Computed values

PtCo2PdNi4 (space group Pmmm), +1% uniaxial strain along [100] | PBEsol | lattice constant a 3.623 Å | lattice constant b 3.592 Å | lattice constant c 7.157 Å | density 11.66 g/cm³ | mean distance to the nearest neighbour 2.534 Å | shortest distance from Ni to its first shell of neighbours 2.531 Å
Zn$_{4}$CoHf$_{5}$ (space group P4/mmm) | PBEsol | bulk modulus 135 GPa
Sn4SSe6Te (space group P3m1) | HSE06+D3(BJ) | density of states within about 0.4 eV of the Fermi level 0.089 states/eV per atom
NbMo2O6 (space group P42/mnm) | r²SCAN+rVV10 | density of states within about 0.4 eV of the Fermi level 0.341 states/eV per atom
Tl$_{2}$NaKCl$_{8}$ (space group I-4) | GLLB-SC | mean electron mass 0.71 m_e
Mg2CdZnTe4 (space group Cm), -0.5% uniaxial strain along [001] | PBEsol | hole mass (harmonic mean over directions) 0.327 m_e
RbTe (space group Pbam), +1.6% uniaxial strain along [100] | MACE-MPA-0 (machine-learned potential) | energy relative to the unstrained cell 0.381 meV/atom | uniaxial stress, positive in tension 0.177 GPa
SiSeO (space group P3$_{1}$) | PBEsol | mean electron mass 0.41 m_e
Bi$_{2}$GeO$_{5}$ (space group Cmc2$_{1}$), -1.5% biaxial strain in the (001) plane | MACE-MPA-0 (machine-learned potential) | energy relative to the unstrained cell 3.551 meV/atom | mean in-plane stress, positive in tension -2.551 GPa
Zn$_{3}$HgSeTe$_{3}$ (space group Amm2) | r2SCAN | hole mass (harmonic mean over directions) 0.170 m_e
Ge$_{3}$Se$_{4}$ (space group C2/m) | r2SCAN | density of states within about 0.2 eV of the Fermi level 0.345 states/eV per atom
In$_{4}$P$_{2}$BiSb (space group Pmm2), -1% uniaxial strain along [100] | r2SCAN | lattice constant a 4.380 Å | lattice constant b 8.871 Å | lattice constant c 6.339 Å | density 5.743 g/cm³ | mean distance to the nearest neighbour 2.665 Å | shortest distance from Bi to its first shell of neighbours 2.852 Å
PtSnNbS$_{6}$ (space group P3m1), at 2 GPa | LDA | theoretical band gap 0.00 eV
InAl2P2As (space group Imm2) | r2SCAN | energy of formation -0.58 eV/atom
Ga$_{4}$Rh$_{2}$Zr$_{3}$ (space group P-6), at 16 GPa | rVV10 | volume 16.1 Å³/atom
strontium astatide (space group P-3m1) | LDA | theoretical smallest direct gap 2.638 eV
Hf6P3Se4S2 (space group C2/m) | LDA | density of states within about 0.4 eV of the Fermi level 0.283 states/eV per atom
Fe5Si (space group P-3m1), -0.5% biaxial strain in the (0001) plane | PBEsol | net moment 1.56 μB/atom
Co5Ni6Al (space group Immm) | r2SCAN | volume 10.8 Å³/atom
In$_{6}$CoLa (space group P4/mmm) | rev-vdW-DF2 | energy of formation -0.16 eV/atom
C$_{10}$H$_{24}$Cu$_{2}$N$_{4}$O$_{8}$ (space group P-1), at 1 GPa | HISS (remark: not the ground state; doubtful) | hole mass (harmonic mean over directions) 2.361 m_e
Li2MnSiSe4 (space group I-42m), +2.25% biaxial strain in the (001) plane | HSE06 | theoretical band gap 3.05 eV
Mg2SO4 (space group P2/c) | LDA (remark: doubtful: it includes the strain energy of another functional's geometry) | energy of formation -1.83 eV/atom
Al$_{3}$Fe$_{5}$ (space group Cmmm), +1.5% uniaxial strain along [001] | PBEsol | volume 11.2 Å³/atom